1. O2 on a Rh monolayer on Pt(111) with 3/8 ML of preadsorbed O away from the pair: PET-MAD (a learned potential) O2 dissociation barrier 0.00 eV, O2 dissociative adsorption energy -5.54 eV
2. Σ3 twist (110) grain boundary in Mo with O in hole 2, in a 3-fold cell: PET-MAD (a learned potential) segregation energy per defect -1.20 eV, boundary energy 0.38 J/m², excess volume 0.131 Å
3. O adsorbed on monolayer Ru on Co(0001): PET-MAD (a learned potential) O adsorption energy at 1/4 ML -3.25 eV, O adsorption energy from 1/4 to 1/2 ML -2.66 eV, O adsorption energy from 1/2 to 1 ML -0.822 eV, upright O vibration at 1/4 ML 536 cm⁻¹
4. Ir Σ11(113) grain boundary with H at interstitial site 2 and P substituted at the tight site: PET-MAD (a learned potential) segregation energy per defect -0.363 eV, boundary energy -0.489 J/m², excess volume 1.24 Å
5. Σ = 3 (112) boundary in elemental iridium: r2SCAN (our DFT code, on a learned potential's structure) specific resistance 0.5835 fΩ m²
6. P-doped a-Ti0.33Si0.67/Si contact (sample 1, dopant on Si site 1 in plane 5, with 4 Si neighbors): r2SCAN (VASP, relaxed, k points: 4) segregation energy from the bulk -0.376 eV, shift of the electron barrier -0.988 eV, volume added by the dopant -1.53 Å³
7. Σ = 13 (510) tungsten grain boundary with Cl inserted into interstice 1: PET-MAD (a learned potential) segregation energy per defect -2.89 eV, boundary energy 0.413 J/m², excess volume 0.687 Å
8. rhenium (0001) surface with adsorbed O from an O2 exposure of 10 × 10⁻⁶ Torr·s at 450 K: kinetic Monte Carlo on PET-MAD (a learned potential) oxygen coverage 0.72 ML
9. O/Pt(111) at +2% strain after exposure to 1000 L of O2 at 250 K: kinetic Monte Carlo on BEEF-vdW (Quantum ESPRESSO) oxygen coverage 0.25 ML
10. (11-24) GB in Ru with O inserted in interstice 1: LDA (SIESTA, on a learned potential's structure, single-ζ) specific resistance 0.6206 fΩ m²
11. elementary antimony diffusion step along Si⁰–Si³⁺–O in structure B of the (111)-oriented Si–SiO2 interface (entry 13 with Si–Si = 2.38 Å and Si–O–Si = 130°): HSE06 formation energy relative to the atom in crystalline Si 1.32 eV, energy change in the hop 3.71 eV, migration barrier 4.80 eV
12. B hopping along Si⁰-Si²⁺-O at a rough Si(001)/SiO2 interface (entry 60: Si-Si 2.47 Å, Si-O-Si 171°): HSE06 (VASP, on relaxed structures, arrangements: 3, test path: True) energy change in the hop -1.24 eV, migration barrier 0.981 eV
13. Ga in a void of the film (site 1, with 1 Ti, 3 Ge and 1 Si as neighbours) at a contact of amorphous Ti0.50(Si,Ge)0.50 on Si0.5Ge0.5, sample 11: r2SCAN (VASP, relaxed) segregation energy from the bulk -0.0863 eV, shift of the electron barrier -0.0369 eV, volume added by the dopant 1.31 Å³
14. O-covered Pt monolayer on Pt/Al(111): the mean of r2SCAN and BEEF-vdW O adsorption energy at 1/4 ML -1.15 eV, change in work function at 1/4 ML -0.07 eV, upright O vibration at 1/4 ML 440 cm⁻¹, energy of swapping the top two layers under oxygen 0.00 eV/atom
15. Mo Σ5(100) twist boundary (model 2): r2SCAN (VASP, on a learned potential's structure, coarse mesh) boundary energy 2.53 J/m²
16. oxygen on a monolayer of Mo on W(110), after 3 L of O2 at 350 K: kinetic Monte Carlo on the mean of r2SCAN and BEEF-vdW oxygen coverage 0.30 ML
17. Σ = 3 (112) boundary in molybdenum with two S_Mo defects per 2× cell (one at the large-volume site, one at the small-volume site): LDA (SIESTA, on a learned potential's structure, single-ζ) specific resistance 1.030 fΩ m²
18. Pb migration along Si³⁺–O–Si³⁺ at the Si(110)/SiO2 interface under -0.1% strain (model A, across site 17, Si–O–Si angle 143°): PET-MAD (a learned potential) formation energy relative to the atom in crystalline Si 2.25 eV, energy change in the hop -0.936 eV
19. substitutional B on Si site 2 (4 Ti and 2 Si neighbors) in the film of the amorphous Ti0.50Si0.50/Si contact (sample 14): a tunnelling model on HSE06 + SOC log10 of the contact resistivity in Ω cm² -8.35
20. P jump between two O neighbors of substitutional Ge (replacing Si⁴⁺) in model D of amorphous SiO2 (site 1, Si-O-Si bond angles of 112° and 124°): HSE06 (CP2K, on a learned potential's structure) formation energy relative to the atom in crystalline Si 1.68 eV, migration barrier 1.15 eV
21. B for Ge in plane 1 (site 5, with 4 Ti and 2 Ge as neighbours) at a contact of amorphous Ti0.50(Si,Ge)0.50 on Si0.5Ge0.5, wide sample 9: r2SCAN (VASP, relaxed) segregation energy from the bulk 0.494 eV, shift of the electron barrier 0.0921 eV, volume added by the dopant -9.40 Å³
22. P jump between two O neighbors of Si⁴⁺ around site 105 in oxygen-deficient amorphous SiO2 strained by +1.0% (one O vacancy, Si-O-Si = 144° and 167°): PET-MAD (a learned potential) formation energy relative to the atom in crystalline Si 4.22 eV, energy change in the hop -1.04 eV
23. Σ27(115) grain boundary in Ir with substitutional Cl at the loose site: PET-MAD (a learned potential) segregation energy per defect -2.42 eV, excess volume 0.877 Å
24. In-doped a-Ti0.50Si0.50/Si contact (sample 11, dopant on Si site 1 in plane 4, with 4 Si neighbors): r2SCAN (VASP, relaxed) segregation energy from the bulk -0.77 eV, shift of the electron barrier 0.400 eV, volume added by the dopant 7.23 Å³
25. Se_Si at the a-Ti0.50(Si,Ge)0.50/Si0.5Ge0.5 interface (wide sample 3, layer 3, site 3, nearest neighbors: 1 Ge, 3 Si): r2SCAN (VASP, relaxed, force limit: 0.01) segregation energy from the bulk -1.24 eV, shift of the electron barrier -0.265 eV, volume added by the dopant 5.26 Å³
26. formation of H3C–AlBr–SiH3 from AlBr and H3C–SiH3 by insertion: ωB97M-V (Psi4) insertion barrier 185.07 kJ/mol, reaction energy -54.50 kJ/mol, singlet-triplet gap of the attacker 308.42 kJ/mol
27. S-doped a-Ti0.50Si0.50/Si contact (sample 17, dopant on Si site 1 in plane 2, with 4 Si neighbors): a tunnelling model on r2SCAN (VASP, relaxed) log10 of the contact resistivity in Ω cm² -9.37
28. Na diffusion hop along the Al–O–Si⁴⁺ path with Al on one Si⁴⁺ site in a-SiO2 (model B, across 2, ∠Si–O–Si = 117°): r2SCAN (CP2K, relaxed) formation energy relative to the atom in crystalline Si -7.13 eV, energy change in the hop 0.174 eV
29. Σ3(111) grain boundary in Rh with B at interstitial site 1: PET-MAD (a learned potential) segregation energy per defect -0.132 eV, boundary energy -0.29 J/m², excess volume 0.903 Å
30. a (11-21) grain boundary in Ru: r2SCAN (our DFT code, on a learned potential's structure) specific resistance 0.4112 fΩ m²
31. O jump along Si(0)-Si(2+)-O in model B of the SiO2/Si(001) interface (entry 30, with Si-Si bond length 2.37 Å and Si-O-Si bond angle 143°): PET-MAD (a learned potential) energy change in the hop 5.59 eV, migration barrier 5.88 eV
32. Si diffusion jump via O-Sn-O, with Sn occupying the Si⁴⁺ site, in SiO2/Si(110) interface model B (around site 9, ∠Si-O-Si = 130° and 122°): r2SCAN (VASP, relaxed) formation energy relative to the atom in crystalline Si -1.07 eV, energy change in the hop 1.35 eV